Calculated properties

GGA-PBEsol predicts that the (100) surface of BaCaSb (P4/nmm, tetragonal) (9.9 Å thick film) has a DOS near E_F (about ±0.2 eV) of 1.261 states/eV per atom. GGA-PBEsol gives Ca2MgAu (P4/mmm) a stiffness matrix element C33 of 34.43 GPa, a stiffness matrix element C44 of 26.58 GPa, a ν (Hill average) of 0.275, a longitudinal sound speed in the polycrystalline material of 3.501 km s⁻¹, a transverse sound velocity v_t of the polycrystalline aggregate of 1.949 km s⁻¹ and a Debye temperature derived from elastic moduli of 216.9 K. GGA-PBEsol predicts that a neutral H interstitial in ZrTi2VN4 (F222) (32-atom cell) has a largest atomic shift in the host crystal of 0.310 Å. r2SCAN+SOC gives the (0001) surface of Mg₄PdAu₂ (R-3m, rhombohedral) (14.6 Å thick film) a DOS near E_F (about ±0.2 eV) of 0.345 states/eV per atom. MVS predicts that the (010) surface of BaPt2AsSb (P21/m) (6.9 Å film) (remark: doubtful: the cell's symmetry or starting geometry may have kept it from a lower structure) has a DOS near E_F (about ±0.2 eV) of 0.573 states/eV per atom. GGA-PBEsol predicts that Pb₄CdTe₅ (C2/m, monoclinic) has a length of lattice vector a of 7.796 Å, a b of 4.497 Å and a lattice parameter c of 18.48 Å. GGA-PBEsol gives the (110) surface of LiNi2Si (Fm-3m) (7.7 Å film) a surface energy σ of 1.49 J/m2. HSE06 hybrid DFT predicts that neutral Va(V) (6-fold site) in V₅GaGe₂ (C2/c, monoclinic) (32-atom cell, chemical potentials of the pure elements) (remark: doubtful: it includes the strain energy of another functional's geometry) has a defect formation enthalpy ΔH_f of 2.70 eV. HSE06 hybrid DFT gives MgPb₂S₂Se (P-3m1, trigonal) an electron effective mass m* of 0.27 m_0. r2SCAN+rVV10 gives Au(Si) in Co₂ZrSi₂ (I4/mmm, tetragonal) (1/10 substitution) a DOS near E_F (about ±0.4 eV) of 0.540 states/eV per atom. r2SCAN+D3(BJ) predicts that the (11-20) surface of BeZn₂Se₂Te (P3m1, trigonal) (8.0 Å thick film) has a surface energy σ of 0.56 J/m2. GGA-PBEsol predicts that Ni4Cu2Ag (Amm2) has an average volume per atom of 11.5 Å^3/atom. PET-OMAD-S (machine-learned potential) predicts that neutral Vac(Pt) in Mo₂RhPt (Pmm2, orthorhombic) (32-atom cell, chemical potentials of the pure elements) has a defect formation enthalpy ΔH_f of 3.48 eV. HSEsol gives LaCrAs₂ (R-3m, rhombohedral) a calculated electronic band gap of 0.00 eV. r2SCAN meta-GGA predicts that As(Se) in NaSe (P6₃/mmc, hexagonal) (1/16 substitution) has a calculated largest E_g near the Fermi energy of 0.226 eV and a calculated gap between the highest occupied and lowest unoccupied levels of 0.000 eV. r2SCAN meta-GGA predicts that the (11-20) surface of VZrCN (R-3m) (7.7 Å film) has a work function Φ of 3.02 eV. r2SCAN meta-GGA gives La₄As₃Se (P2/c, monoclinic) a length of lattice vector a of 7.565 Å, a b of 8.735 Å and a lattice parameter c of 7.563 Å. HISS gives YCuAs₂ (I4/mmm, tetragonal) a DOS near E_F (about ±0.2 eV) of 0.140 states/eV per atom. r2SCAN+SOC gives the (10-10) surface of Rb₂NaP (P6₃/mmc, hexagonal) (13.7 Å thick film) an electron affinity (EA) of 2.19 eV. r2SCAN meta-GGA predicts that the (100) surface of CaRh2Si2 (I4/mmm) (8.1 Å film) has a nearest-neighbor distance averaged over all atoms of 2.494 Å, a slab thickness d between the centres of the outermost atoms of 6.218 Å and a shortest nearest-neighbor distance of 2.332 Å. GGA-PBEsol gives the (001) surface of Ni₂SnAs (Pmmn, orthorhombic) (6.5 Å thick film) a calculated electronic band gap of 0.00 eV. r2SCAN meta-GGA gives Mg₂Zr₂Ti (I4/mmm, tetragonal) an average volume per atom of 21.8 Å^3/atom. r2SCAN meta-GGA predicts that vanadium incorporated on the Ti sublattice in a sheet of TiBr₂ (dopant: V, 25%) (remark: doubtful: the cells may be in different spin or electronic states, so their differences needn't come from the stated change) has an IP of 4.29 eV. GGA-PBEsol gives the (110) surface of CoB (Pnma, orthorhombic) (7.8 Å thick film) a nearest-neighbor distance averaged over all atoms of 1.918 Å, a slab thickness d between the centres of the outermost atoms of 7.002 Å and a shortest nearest-neighbor distance of 1.776 Å. GGA-PBEsol gives neutral Vac(P) (site 2 of 2) in Ga₅N₂P₂Sb (Cm, monoclinic) (30-atom cell, chemical potentials of the pure elements) a defect formation enthalpy ΔH_f of 2.20 eV. HSE06 hybrid DFT gives ordered NaIn₀.₅Ga₀.₅S₂ (I-4, tetragonal) an electron effective mass m* of 0.30 m_0. r2SCAN+rVV10 predicts that the (10-10) surface of VIrGa (P-62m, hexagonal) (6.2 Å thick film) has a work function Φ of 4.72 eV. r2SCAN meta-GGA predicts that Mg₂Hg₄Se₅S (P1, triclinic) has a mass per unit volume of 6.365 g/cm^3, a nearest-neighbor distance averaged over all atoms of 2.571 Å, a length of lattice vector a of 7.393 Å, a b of 7.430 Å, a lattice parameter c of 7.433 Å and an average distance from S to its 4 nearest neighbors of 2.547 Å. r2SCAN meta-GGA predicts that Ag₅RhCo₆Al₄ (Fmm2, orthorhombic) (remark: doubtful: it relaxed to a cell whose proportions differ from the given one's by over 8%) has a formation energy from the elements of -0.08 eV/atom. GGA-PBEsol gives Mg(Na) in juangodoyite Na₂CuC₂O₆ (P2₁/c, monoclinic) (1/8 substitution) (remark: doubtful) a total spin magnetic moment of the cell of 3 μB. GGA-PBEsol gives Se(O) in Bi₂CuO₄ (P4/ncc, tetragonal) (1/16 substitution) (remark: not the ground state) a substitutional energy of 2.82 eV. MACE-MPA-0 (machine-learned potential) gives LaY₃Ni₁₄ (R3m, rhombohedral) a formation energy from the elements of -0.35 eV/atom.